{"compound": "polar Pca2₁ phase of ZrO2 with 3.12 cat.% Ce", "system": "unstressed, a single quasi-random Zr31CeO64 supercell, uniform P reversal in which polar and spacer layers trade places", "method": "DFT-PBEsol", "remark": "the same calculation in r2SCAN+rVV10 missed its lab check; real films switch at far lower fields", "forward intrinsic coercive field (maximum-slope estimate from the switching path) [MV/cm]": 9.5, "ideal coercive field from the steepest point of the switching energy profile, backward [MV/cm]": 9.7}
{"compound": "polar orthorhombic (Pca21) Hf0.5Zr0.5O2 with Sc on 6.25% of the cation sites and compensating vacancies on 1.56% of the O sites", "system": "(001) film at -1% biaxial strain, one quasi-random Hf15Zr15Sc2O63 cell, uniform polarization reversal through the tetragonal structure", "method": "DFT (LDA)", "remark": "the same calculation in r2SCAN+rVV10 missed its lab check; real films switch at far lower fields", "forward intrinsic coercive field (maximum-slope estimate from the switching path) [MV/cm]": 11.0, "ideal coercive field from the steepest point of the switching energy profile, backward [MV/cm]": 10.6}
{"compound": "Sc-substituted polar orthorhombic ZrO2 with Sc on 6.25% of cation sites and 1.56% of the O sites vacant to compensate it", "system": "(001) epitaxial film, biaxial strain of 0%, alloy modelled by one Zr30Sc2O63 SQS, spatially uniform switching by oxygen transit through the metal planes, via Pbcm", "method": "DFT-r2SCAN", "remark": "the same calculation in r2SCAN+rVV10 missed its lab check; real films switch at far lower fields", "forward intrinsic coercive field (maximum-slope estimate from the switching path) [MV/cm]": 15.6, "ideal coercive field from the steepest point of the switching energy profile, backward [MV/cm]": 15.4}
{"compound": "Al-substituted polar orthorhombic Hf0.5Zr0.5O2 with Al on 6.25% of cation sites and 1.56% of the O sites vacant to compensate it", "system": "zero stress, single Hf15Zr15Al2O63 SQS, homogeneous polarization switching via Pbcm, O ions crossing the cation planes", "method": "DFT-PBEsol", "remark": "the same calculation in r2SCAN+rVV10 missed its lab check; real films switch at far lower fields", "forward intrinsic coercive field (maximum-slope estimate from the switching path) [MV/cm]": 17.7, "ideal coercive field from the steepest point of the switching energy profile, backward [MV/cm]": 15.2}